Computed values

Within PBE, the (010) face of PdNiSi2 in Pmc2_1 (thickness t = 11.9 Å) is found to have a work function of 4.29 eV. Within MACE-MPA-0 (machine-learned potential), the (11-20) surface of AuAgIn in R3m (6.2 Å film) is found to have a surface energy of 0.41 J/m². In the lab, PtSi (Pnma) shows a work function of 4.97 eV. The (010) surface of orthorhombic PtSi in Pnma (7.3 Å film) was studied in PBE, where its work function equals 4.87 eV. Within HSE06, a nanosheet of Bi2Sb2SeTe5 in Cm (1-layer) (remark: doubtful) is found to have an ionization potential of 5.36 eV. The (010) face of Ga2AlAsSb2 in Imm2 (thickness t = 8.5 Å) was studied in PBEsol, where its electron affinity equals 4.08 eV. When Cd0.8Zn0.2Te (alloy, F-43m) is measured, the optical gap is 1.57 eV (300 K, transmission cut-on energy, optical transmission). Within PBEsol, the (11-20) face of ordered Cd0.8Zn0.2Te in R3m (thickness t = 6.8 Å) is found to have a calculated band gap of 1.55 eV. Within PBE, Ni6Al2In7 in R3 is found to have a volume of 17.4 Å³ per atom. Within PBEsol, Hf substituting for Y (site 1 of 2) in Y2GaAlO6 in R3 (1 in 8) is found to have a net spin moment of the cell of 1 μB and a largest spin moment on one atom of 0.125 μB.